bare Al(111) slab, surface Al atom (bonded to 9 Al, and to Ta of the adsorbate; level with the adsorbate-free surface's top heavy atom) beside intact adsorbed TaCl5, at a coverage of 0.91/nm²
functional: r²SCAN on r²SCAN+rVV10 geometries
ground-state QTAIM charge of Al: 0.15 e
QTAIM charge of Al in the presence of the core hole, including the hole's charge: -1.44 e

C (Fd-3m), Mg on C's site next to N on C's site, charge +1, spin 1, about C3v symmetry, nucleus: C with 3 C at 1.48 to 1.49 Å and 1 Mg at 1.87 Å, with the most spin, mean of 3 alike
functional: r²SCAN on HSE06 geometries
remark: in a test radical the isotropic part was over 25% off the all-electron value
isotropic HFCC for ¹³C: 36.6 MHz
anisotropic ¹³C HFC A_aniso (A∥ = A_iso + 2A_aniso): 24.6 MHz

non-crystalline Al3O3N, reaction Al-O + HBr → Al-Br + H-O of one molecule with one Al-O bond, one typical site, r(Al–O) = 1.79 Å, CN of attacked Al = 2 O + 2 N, CN of leaving O = 3 Al, θ(Al–O–Al) = 119°, 139° from the reacting bond
functional: PBE0-D3(BJ) on r²SCAN+rVV10 geometries
remark: the same calculation in r2SCAN+rVV10 missed its lab check on reaction energies; a learned potential made the glass; other bonds change too; the search is unsure in glasses with a metal; the molecule falls apart with no barrier; includes a lasting rearrangement of the glass
energy change on reaction, starting from the free gas and the gas-free glass (negative when favoured): 3.36 eV

isolated Y adatom on Pt(100)
functional: transition-state theory on RPBE with r²SCAN+rVV10's prefactor
remark: the same calculation in r2SCAN+rVV10 missed its lab check on barriers
hopping rate per path in the easiest direction at 25 °C: 0.029 s⁻¹
hopping rate per path in the easiest direction at 100 °C: 18 s⁻¹
hopping rate per path in the easiest direction at 250 °C: 29000 s⁻¹
hopping rate per path in the easiest direction at 400 °C: 1.7e+06 s⁻¹

vacant Si site near the boundary between Al2O3 and a Si(001) substrate, 1.8 Å into the Si from interface 2, the lower (001) face of Si against Al2O3, at a site bonded to 4 Si
functional: TASK
remark: one site in one model; a metastable level in HSE06; includes a wider rearrangement of the stack; not converged with the cell's size; the same calculation in HSE06 missed its lab check
defect level (+2/+1) above E_V of silicon: 0.27 eV

reaction MoH2(EtCp)2* → MoH2(cyclo[C(CHCH3)CHCHCHCH])(EtCp)* + H* on Mo(110) precovered with 9.1 H per nm², A = 1.75 nm²
functional: rev-vdW-DF2
remark: this method missed its lab check on clean surfaces' barriers; an adsorbate's ring lies on the surface, and has nearly left its metal
activation barrier relative to the adsorbed reactant: 0.64 eV

CHCHCHCHC_ad → CHCHC_ad + C2H2_ad on ZrSi2(021) (Si-term., c < a < b)
functional: harmonic transition-state theory on rev-vdW-DF2
remark: this method missed its lab check on barriers
log₁₀ of the forward rate constant k_f (s⁻¹) at 200 °C: 5.6
log₁₀ of the forward rate constant k_f (s⁻¹) at 300 °C: 6.8
log₁₀ of the forward rate constant k_f (s⁻¹) at 400 °C: 7.6
log10(k_rev/s⁻¹) at 300 °C, per site at unit coverages: 2.1

bare a-Al2O3, C atom (bonded to 3 H and Si; one of 3 alike) of intact adsorbed SiMe3Cl, at a coverage of 0.90/nm²
functional: r²SCAN+rVV10
remark: one small patch, and a learned potential made the glass; at best metastable, as a reacted form is lower
carbon–hydrogen bond length: 1.09 Å
carbon–silicon bond length: 1.85 Å
height above the topmost non-hydrogen atom of the adsorbate-free surface: 2.8 Å

β-Si3N4(0001) termination carrying 6.0 NH2 + 6.0 NH per nm², N atom (in BClH3N2; bonded to 2 H and N; donating an H bond to N) of the adsorbed product of the step N-BCl2* + N2H4 → N-BCl(NHNH2)* + HCl (earlier: BCl3 binds at N-H and loses Cl as HCl), at a coverage of 0.67/nm²
functional: r²SCAN on r²SCAN+rVV10 geometries
remark: the product may have lower forms
ground-state QTAIM charge of N: -0.79 e
QTAIM charge of N in the presence of the core hole, including the hole's charge: -0.94 e
adsorbate's uptake of Bader electrons in response to core ionisation (overstates the charge transfer): 0.16

freestanding (011)-oriented monoclinic Hf0.5Zr0.5O2 (P21/c) thin film with a thickness of 8 cation layers, ordered in alternate Hf and Zr planes, surface peroxide formed by adding 1 O per face to a 38 Å² cell
functional: one-shot HSE06 on r²SCAN+rVV10 orbitals and geometries
remark: not checked against measurements; the k-mesh can miss a band edge
χ (from bulk CBM, face with higher E_vac): 2.90 eV
depth of the bulk conduction band minimum below vacuum on the lower-vacuum-level side: 2.76 eV

wurtzite AlN (P63mc), interstitial Mg, neutral, 1e20 defects/cm³, 300 K, relaxation-time approximation
functional: PBEsol (partly with r²SCAN force constants) + T-matrix and Boltzmann transport
remark: the same calculation in r2SCAN missed its lab check
frequency below which phonons contribute 50% of κ_L: 2.7 THz
phonon mean free path Λ corresponding to a normalized cumulative thermal conductivity of 50%: 710 nm

Si dangling bond (three O back bonds) near the interface of SiO2 with the polar faces of 4H-SiC, 4.6 Å into the amorphous SiO2 from interface 1, the Si face, (0001), of 4H-SiC against SiO2, total charge 0, reaction: Si-H + H2S → Si-SH + H2
functional: r²SCAN + transition-state theory with a kT/h prefactor
remark: one path at one site in one model; an end point may not be fully relaxed; the path dips below its end; the products have a lower arrangement; not checked against measurements
common logarithm of the zero-point-corrected back-reaction rate in s⁻¹ at 125 °C: -15.6
common logarithm of the zero-point-corrected back-reaction rate in s⁻¹ at 400 °C: -3.7

amorphous ternary oxide containing gallium and zinc in a mole ratio of 1 to 1, Ga atom (bonded to 4 O; 2.84 Å from the defect) at an O vacancy holding one H (charge +1; as H on metal; the missing O was bonded to 1 Ga and 2 Zn; nearest metals Zn at 1.6 Å, Zn at 1.9 Å, Ga at 2.8 Å, Ga at 3.2 Å and Ga at 3.4 Å)
functional: DFT (r2SCAN)
remark: such values missed their lab check; a learned potential made the glass; includes a lasting rearrangement of the glass
⁷¹Ga C_Q: -18.4 MHz
EFG asymmetry parameter η: 0.43

Co on the Si site at the (101) twin boundary in MnP-type NiSi, GB solute coverage = 0.99 atoms nm⁻²
functional: DFT (PBEsol)
remark: a lower structure may exist
Co solute magnetic moment: 1.02 μ_B

interstitial H near the interface of Al2O3 on cation-terminated In0.5Ga0.5As(001), 0.1 Å into the amorphous Al2O3 from interface 1, the upper cation-terminated (001) face of In0.5Ga0.5As against Al2O3, bonded to 1 O at charge +1, bonded to 1 O at charge -1
functional: hybrid DFT (HSE06)
remark: one site in one model; the H stays a proton, with its electrons on the stack's own atoms
net spin polarization N↑ − N↓ in charge state 0: 1 μ_B
H–O bond length, the shortest bond of the H atom, in charge state 0: 1.004 Å
IAO charge of the H atom, charge state 0: 0.39 e
peak single-atom spin from Hirshfeld population analysis, on In, in the 0 charge state: 0.32 μ_B

hydroxylated (101) face of α-cristobalite (SiO2) bearing 4.9 Q³ silanols per nm², etch step (*NH)2(*O)SiF + HF(g) + HF(g) → (*NH)2SiF2 + *OH + HF(g) (HF breaking the Si-O back bond, with a second HF as the proton's relay; NH in place of two of the site's O neighbours), in-plane cell area of 1.63 nm²
functional: r²SCAN+rVV10
remark: not checked against measurements
total adsorption energy of the two co-adsorbed reactants (negative for exothermic adsorption): -1.44 eV
ΔE (separated reactants → separated products): -0.07 eV
reaction energy from separated reactants to separated products at the most favorable site found: -0.24 eV
final-state energy relative to the separated reactants (products still adsorbed): -0.62 eV

MoP (P-6m2, #187), WC-type, uniaxial tension along [0001], other stress components relaxed
functional: RPBE
remark: the same calculation in r2SCAN missed its lab check; in r2SCAN an instability sets in before the peak
ideal tensile strength (ITS, first local maximum in true stress): 46.9 GPa

gas-phase reaction of the precursor Rh(acac)(cod) with the co-reactant CH3CH2I, giving Rh(C2H5)(acac)(cod)I by oxidative addition, acac: acetylacetonate, cod: 1,5-cyclooctadiene
functional: ωB97X-D3(BJ)
q_Hirshfeld(Rh) in the first reactant: 0.34 e
length of the reacting C–I bond in the second reactant: 2.13 Å
Mayer bond order of the second reactant's reacting carbon–iodine bond: 1.03
C Hirshfeld charge (reaction site, second reactant): -0.08 e

HCOOH(ads) → CHOH(ads) + O(ads) on MeCp-covered Ir(111) (1.9 MeCp/nm²), A = 1.61 nm²
functional: rev-vdW-DF2
remark: not checked against measurements
reaction energy with each species adsorbed separately: 0.15 eV

InP (F-43m, #216), lattice P atom given an initial recoil energy, 144-atom simulation box at 0 K, 4 bonded In neighbours, impulse along [-0.08 -1 -0.75] at 33° to the direction towards one of them, P atom 4.1 Å forward along the recoil axis and 0.7 Å off it
functional: r²SCAN molecular dynamics
remark: not checked against measurements; from the kinematics of one head-on collision with a free atom
minimum incident Xe ion energy to transfer the threshold displacement energy (any surviving defect): 24.3 eV
electron beam energy threshold for any lasting displacement damage: 180 keV

elementary step CoCl2* → CoCl* + Cl* on CoSi(100) (Co/Si termination, I precoverage 5.1 nm⁻²), A = 1.17 nm²
functional: harmonic transition-state theory on optB88-vdW//rev-vdW-DF2
remark: the same calculation in rev-vdW-DF2 missed its lab check on clean surfaces' barriers; the layer rearranges into a higher form than its reference, and a lower one may exist; the search may have missed a lower arrangement of the layer
log₁₀ of the forward rate constant k_f (s⁻¹) at 200 °C: 6.8
log₁₀ of the forward rate constant k_f (s⁻¹) at 300 °C: 7.8
log₁₀ of the forward rate constant k_f (s⁻¹) at 400 °C: 8.4
log10(k_rev/s⁻¹) at 300 °C, per site at unit coverages: 7.5
log10 γ (reaction probability per gas-phase collision with the surface, no blocking by the layer, 300 °C): 0.0

non-crystalline In–Ga–Zn oxide with [In]:[Ga]:[Zn] = 1:3:6, Ga atom (with a share of the trapped electrons; neighbours O at 1.88, 1.94, 1.98 and 2.15 Å; nearest metal In at 2.59 Å; 2.0 Å from the defect) at an O vacancy holding one H (charge -1; as H on metal; the missing O was bonded to 1 In, 1 Ga and 2 Zn; nearest metals Zn at 1.9 Å, Zn at 2.0 Å, Ga at 2.0 Å, In at 2.2 Å and Zn at 2.8 Å)
functional: LAK on r²SCAN geometries
remark: such values missed their lab check; a learned potential made the glass; it may ionize in a larger cell; metals trap two of the electrons, and in HSE06 such forms are almost never as stable as charge +1
⁷¹Ga C_Q: -12.4 MHz
EFG asymmetry parameter η: 0.50

H interstitial in amorphous Ga-Zn-O (Ga:Zn = 5:1), number of atoms: 174, sample index: 7, Fermi level: CBM, reference: ½H2
functional: HSE06 (relaxed in HSE06)
remark: a learned potential made the glass; not checked against measurements
site-minimum formation energy, charge +1: -0.08 eV

Rh(CH2CHCHCH2)Cp adsorbed on Rh(211) precovered with 7.9 O per nm², 1.78 nm² cell
functional: rev-vdW-DF2
remark: this method missed its lab check on clean surfaces
formation energy (against Rh(CH2CHCHCH2)Cp(g)): -1.94 eV
change in adsorbate binding energy from the clean surface (positive = weakened, negative = strengthened): 1.90 eV